{"formula": "OH-terminated amorphous SiO2 (4.1 OH nm⁻²)", "case": "reaction O-[C4H12NSi]* + HfCl4 → O-HfCl3* + [C4H12NSi]Cl at a full inhibitor layer of bis(dimethylamino)dimethylsilane (bound by SiMe2(NMe2)2 + H* → SiC4H12N* + C2H7N; 2.1 per nm²), 10 Pa gas pressure, 1.45 nm² cell", "xc": "transition-state theory on ωB97M-V//r2SCAN+rVV10", "remark": "not checked against measurements; from a constrained structure, not a true saddle; one patch of a glass that a learned potential made; the slab has a lower form; with estimated vibrations", "log10 of the forward rate constant from the adsorbed state (s⁻¹) at 250 °C": -0.7}